Computed values

| formula | space group | functional | result | experiment |
|---|---|---|---|---|
| Ca2TaVO6 | P21/m | r2SCAN+U | density 5.79 g/cm³; energy above competing phases 14 meV/atom | - |
| RbNaPdSb2 | Cmcm | r2SCAN+rVV10 | density 5.05 g/cm³; energy above competing phases 48 meV/atom; cohesive energy 2.90 eV/atom; states at Fermi level 0.21 per eV per atom | - |
| Ti-Pd compound TiPd$_2$ | I4/mmm | DFT-PBEsol | density 9.68 g/cm³; energy above competing phases 18 meV/atom; states at Fermi level 0.69 per eV per atom | - |
| perovskite RbUO$_3$ | - | DFT-r2SCAN | density 7.59 g/cm³; energy above competing phases -62 meV/atom; cohesive energy 6.13 eV/atom | - |
| lithium beryllium tin arsenide LiBe$_7$Sn$_8$As$_{16}$ | I$\bar{4}$ | r2SCANh | density 5.14 g/cm³; energy above competing phases 32 meV/atom | - |
| Ba-Cu-Sn compound BaCuSn$_3$ | I4mm | r2SCAN+rVV10 | density 7.00 g/cm³; cohesive energy 3.81 eV/atom; states at Fermi level 0.244 per eV per atom | - |
| Mg3Hg2Te5 | I-4m2 | r2SCAN+rVV10 | density 5.44 g/cm³; energy above competing phases 8 meV/atom; cohesive energy 2.60 eV/atom | - |
| RbBiTe2 | R-3m | DFT-r2SCAN | density 5.82 g/cm³; energy above competing phases -30 meV/atom; cohesive energy 2.62 eV/atom | - |
| Rb$_7$Na$_4$Ce$_4$SnF$_{24}$ | P1 | r2SCAN+U | density 4.11 g/cm³; energy above competing phases 90 meV/atom | - |
| CuAlP$_2$S$_6$ | R3 | DFT-r2SCAN | density 2.76 g/cm³; energy above competing phases 4 meV/atom; cohesive energy 3.74 eV/atom | - |
| rhombohedral lanthanum oxyfluoride | - | vdW-DF3-opt2 | density 6.10 g/cm³; energy above competing phases -53 meV/atom | LaOF (phase not stated): density = 6.02 g/cm³ |
| tin rhenium oxide Sn$_{11}$ReO$_{24}$ | Pmmm | DFT-r2SCAN | density 7.19 g/cm³; energy above competing phases 21 meV/atom; cohesive energy 4.93 eV/atom | - |